Within PBEsol, orthorhombic intermetallic FeCo10Ni (Pmm2, #25) (at 10 GPa) is found to have a calculated bandgap of 0.00 eV.
rhombohedral TaCrW2C3 (tantalum chromium tungsten carbide) (R3m, #160) (at 6 GPa) was studied in PBEsol+DMFT, where its largest long-lived d-shell local moment in the paramagnetic state equals 0.245 μB, its largest instantaneous d-shell magnetic moment equals 1.911 μB and its m*/m_band equals 1.118.
Within PBEsol, monoclinic RbSeO2F (P21/m, #11) ((001)-plane biaxial strain: +1.6%, cell clamped out of plane) (remark: doubtful) is found to have an electron effective mass m* of 1.16 m_e.
RhCuAl3 (I4mm) was studied in PET-OMat-S (machine-learned potential), where its formation energy from the elements equals -0.49 eV per atom.
Within rSCAN, cubic intermetallic TiMn4Al (F-43m, #216) ((111) biaxial strain, ε = -1.5%) is found to have a density of states N(E) averaged over approximately EF ± 0.2 eV of 1.186 states/eV per atom, an E_strain of 6.016 meV per atom and an average in-plane normal stress (+ tensile, − compressive) of -5.431 GPa.
Ge5S2SeTe2 (I4mm) was studied in WC, where its calculated lowest direct bandgap equals 0.599 eV.
Nb2GeSTe (P3m1) was studied in MS2, where its density of states N(E) averaged over approximately EF ± 0.2 eV equals 0.444 states/eV per atom.
Within r2SCAN, triclinic BaSrH2Br4 (P1, #1) (P1 atomic arrangement with 50% mixed pairs) is found to have a D_calc of 3.966 g/cm3, a nearest-neighbor distance averaged over all atoms of 2.450 Å, a length of lattice vector a of 7.739 Å, a unit-cell parameter b of 8.476 Å and a c of 11.51 Å.
Within r2SCAN, trigonal InGaP2 (indium gallium phosphide) (P3m1, #156) is found to have an average volume per atom of 22.9 Å³ per atom.
Experimentally, unstrained WSe2 (2H, P63/mmc) has a smallest direct gap of 1.73 eV. Within r2SCAN+rVV10, hexagonal tungsten(IV) selenide (P-6m2, #187) ([11-20], [1-100] shear strain component = +5.4%) is found to have a calculated lowest direct bandgap of 1.623 eV.
Within r2SCAN, tetragonal intermetallic Ti4WMn5 (P4/mmm, #123) (remark: doubtful) is found to have an incompressibility of 155 GPa.
orpiment (diarsenic trisulfide) (P21/c, #14) ([001] axis strained uniaxially by -3.6%) was studied in r2SCAN+D3(BJ), where its electron effective mass m* equals 1.13 m_e.
HfV3Ga2C2 (P3m1) was studied in r2SCAN, where its density of states N(E) averaged over approximately EF ± 0.2 eV equals 0.514 states/eV per atom.
Within PBEsol, Cu2SiS3 (Cm) is found to have an average volume per atom of 17.2 Å³ per atom.
Within r2SCAN, orthorhombic hafnium orthosilicate (Cmmm, #65) ((010) biaxial strain, ε = -1.2%) is found to have a hole conductivity effective mass (directional harmonic mean) of 1.669 m_e, an E_strain of 8.029 meV per atom and an average in-plane normal stress (+ tensile, − compressive) of -10.49 GPa.
monoclinic Li2CrBr4 (lithium chromium bromide) (C2/m, #12) was studied in Hartree-Fock, where its net magnetization equals 0.00 Bohr magnetons per atom.
tetragonal NpIr2Si2 (neptunium iridium silicide) (P4/nmm, #129) ([001] axis strained uniaxially by +0.75%) was studied in MS-PBEl (remark: not the ground state), where its average volume per atom equals 16.5 Å³ per atom.
Within LAK, CoAu4Cu5 (P3m1) is found to have a density of states N(E) averaged over approximately EF ± 0.2 eV of 0.369 states/eV per atom, a spin polarisation near the Fermi level of -25.58 % and a maximum site-projected spin moment of 2.136 μB.
In experiments on unstrained AgInSe2 (chalcopyrite, I-42d), the band gap is 1.2 eV (direct). chalcopyrite silver indium diselenide (I-42d, #122) ((110) biaxial strain, ε = +1%) was studied in HSE06, where its calculated bandgap equals 0.98 eV.
rhombohedral CdHg3Se4 (cadmium mercury selenide) (R3m, #160) was studied in PBEsol, where its incompressibility equals 52 GPa.
Within r2SCAN, monoclinic intermetallic ZrTi4Ir (C2/m, #12) ((001) biaxial strain, ε = +1.5%) is found to have a longest Zr–X distance (X = first-shell neighbor) of 3.262 Å and an εzz (z normal to the (001) plane) of -1.246 %.
monoclinic CaZnV2O7 (calcium zinc vanadium oxide) (C2, #5) was studied in PBEsol, where its hole conductivity effective mass (directional harmonic mean) equals 2.252 m_e, its Voigt–Reuss–Hill shear modulus equals 26.09 GPa, its E_Hill equals 71.30 GPa, its isotropic Poisson ratio (VRH) equals 0.366 and its polycrystalline longitudinal sound velocity equals 5.790 km/s.
When Al4SiO8 (2:1 mullite, Pbam) is measured, the density is 3.125 g/cm³ (298 K, X-ray diffraction). monoclinic Al4SiO8 (C2/m, #12) was studied in r2SCAN, where its length of lattice vector a equals 11.77 Å, its unit-cell parameter b equals 2.855 Å, its c equals 9.033 Å, its D_calc equals 3.551 g/cm3, its nearest-neighbor distance averaged over all atoms equals 1.762 Å and its β angle of the conventional unit cell equals 125.5 deg.
ZnSiPBi (Cc) was studied in PBEsol+D3(BJ), where its electron effective mass m* equals 0.36 m_e.
triclinic CuCoBr2I2 (P1, #1) was studied in r2SCAN+rVV10 (remark: doubtful: it includes the strain energy of another functional's geometry), where its formation energy from the elements equals -0.56 eV per atom.
Within r2SCAN, tetragonal NdScSb (neodymium scandium antimonide) (I4/mmm, #139) is found to have an average volume per atom of 28.3 Å³ per atom.
tetragonal Rb2VBr5 (rubidium vanadium bromide) (I4mm, #107) was studied in PBEsol, where its average volume per atom equals 34.9 Å³ per atom.
monoclinic Fr3CuAg2P2 (francium copper silver phosphide) (C2/m, #12) was studied in PBEsol (remark: without LO-TO splitting), where its highest Γ-point phonon frequency equals 346 cm^-1.
Within PBEsol, orthorhombic Sn3Mg2Se2Te3 (Immm, #71) ((001) biaxial strain, ε = +0.75%) is found to have an average volume per atom of 27.6 Å³ per atom.
rhombohedral Al6N5As (R3, #146) ((0001) biaxial strain, ε = -1%) was studied in TASK, where its calculated bandgap equals 3.75 eV.
SnPt2STe4Se (Cm) was studied in r2SCAN+D3(BJ), where its average volume per atom equals 25.8 Å³ per atom.
Within r2SCAN, zinc metasilicate ilmenite (remark: doubtful) is found to have a hole conductivity effective mass (directional harmonic mean) of 2.161 m_e.